Task: estimate the HSE result for monoclinic Y2HgO4 (C2/m, #12).
Answer: theoretical smallest valence-to-conduction band separation at the same k-point 3.82 eV

Task: estimate the r²SCAN result for Ti3Mn2Ag (P4/mmm).
Answer: D_calc 6.92 g cm⁻³, E_compound − E_competing phases 21 meV per atom, crystal binding energy relative to isolated atoms 3.98 eV per atom and DOS at the Fermi level 0.55 per eV per atom

Task: estimate the derived from G0W0 from HSE06 result for monoclinic Cd5OS4 (P21, #4) (start: HSE06).
Answer: Eg(G0W0) − Eg(HSE06) 0.51 eV

Task: estimate the PET-OMat corrected by r²SCAN, by classical dynamics result for cubic ErCrF6 (Fm-3m, #225).
Answer: average linear thermal expansion coefficient from 300 to 800 K 0.7 ×10⁻⁶ K⁻¹

Task: estimate the r²SCAN+rVV10 result for monoclinic Hg2InBi5 (Cm, #8).
Answer: relative excess of the density of states just below the Fermi level over that just above 6 % and smaller of the densities of states just below and just above the Fermi level 0.42 per eV per atom

Task: estimate the r²SCAN result for trigonal Ir3Zn2Si (P-3m1, #164).
Answer: bulk elastic modulus 259 GPa

Q: What does HSE give for orthorhombic BaGe6N8 (Imm2, #44)?
A: The theoretical band gap is 4.19 eV.

Q: What does r²SCAN give for a Cu3Au-type TaIr3(211) slab?
A: The γ_surf is 3.44 J/m2.